Simulation summary

BAlNP in R3m, -1% biaxial strain in the (0001) plane by PBEsol -> lowest optical phonon frequency at Γ (imaginary shown as negative) 194.0 1/cm, mean high-frequency relative permittivity 7.318